First-principles data

| formula | symmetry | case | theory | remark | result |
|---|---|---|---|---|---|
| trigonal Ta₂VSnSe₈ | No. 156 | under uniaxial strain of -1% in the [11-20] direction | rev-vdW-DF2 | - | net magnetization 0.09 μ_B/atom |
| Rb2K2Mg2SnSi | Amm2 | - | DFT (PBEsol) | doubtful: the gap is so narrow that the bands may be crossed or inverted | calculated Eg 0.12 eV |